Calculated properties

According to HSE06, Y_Si in 4H-SiC [P6_3mc] (Si(k) site, total magnetization 0 μ_B (q = +1) and 1 μ_B (q = 0)) (remark: the spin is unsure; may be a broken-symmetry spin state; the carrier changes its orbital on the way; from an extrapolated curve; such barriers missed their lab check, and real ones can be far lower) has a classical hole-capture energy barrier from the crossing of the configuration-coordinate curves, initial charge 0 of 0.02 eV.